Calculated properties

FeHgO3 (space group P21/m, No. 11) | r2SCAN+U+rVV10 | calculated band-gap energy: 0.12 eV
C4H8MgN2O8S (space group P-1) | DFT-HSE06 | calculated band-gap energy: 4.54 eV
MnRhTe4 (space group P2/m, No. 10) | r2SCAN+rVV10 | calculated band-gap energy: 0.00 eV
InTe4Tl2U (space group P2/m, No. 10) | DFT-HSE06 | calculated band-gap energy: 0.00 eV
Ag4Au7Zn (space group P-1, No. 2) | DFT-r2SCAN | calculated band-gap energy: 0.00 eV
CuNbO3 (space group P-1) | DFT-HSE06 | calculated band-gap energy: 2.34 eV [experiment: CuNbO3 (phase not stated): band gap 2.0 eV (approximate)]
AgBaBr3 (space group C2/m, No. 12) | DFT-HSE06 | calculated band-gap energy: 4.07 eV
CoORbSe (space group P21, No. 4) | r2SCAN+rVV10 | calculated band-gap energy: 0.57 eV
silver metavanadate (AgVO3) (space group P21/m, No. 11) | DFT-HSE06 | calculated band-gap energy: 2.55 eV
GeSe3Si (space group C2/m, No. 12) | DFT-HSE06 | calculated band-gap energy: 1.54 eV
Cr13W3 (space group Amm2, No. 38) | DFT-HSE06 | calculated band-gap energy: 0.00 eV
NaTe2V (space group C2/m, No. 12) | r2SCAN+rVV10 | calculated band-gap energy: 0.00 eV
LaFeCuSi2 (space group I-4m2) | DFT-r2SCAN | calculated band-gap energy: 0.00 eV
C32H28Br2N8O2 (space group P-1, No. 2) | DFT-HSE06 | calculated band-gap energy: 3.56 eV
Cu6O8Ta (space group I422, No. 97) | DFT-HSE06 | calculated band-gap energy: 0.00 eV
Sr2CaSe3 (space group Immm) | r2SCAN+rVV10 | calculated band-gap energy: 2.54 eV
CaEuBi (space group I4/mmm) | DFT-HSE06 | calculated band-gap energy: 0.41 eV
InNbNiS3 (space group Cmcm, No. 63) | DFT-r2SCAN | calculated band-gap energy: 0.00 eV
TlPH2Se2 (space group C2/m) | DFT-HSE06 | calculated band-gap energy: 2.29 eV
KPdU2S4 (space group Cmcm) | DFT-HSE06 | calculated band-gap energy: 0.55 eV
C8H8ClN3O5Ru (space group P-1, No. 2) | DFT-HSE06 | calculated band-gap energy: 3.36 eV
CrO6TiY (space group Cc, No. 9) | DFT-HSE06 | calculated band-gap energy: 2.28 eV
BaZn(TeO3)Cl2 (space group Pnma) | DFT-HSE06 | calculated band-gap energy: 5.18 eV [experiment: BaZn(TeO3)Cl2 (orthorhombic): optical gap 4.48 eV]
Cs2ZrAs2O6 (space group P-3m1) | DFT-HSE06 | calculated band-gap energy: 4.38 eV